DFT results

1. diffusion of the pair of substitutional Sb and a vacancy on Si sites along the (011) twin boundary in MnP-type NiSi: RPBE (remark: not checked against measurements) E_seg relative to the same defect in bulk NiSi (negative = bound) -0.24 eV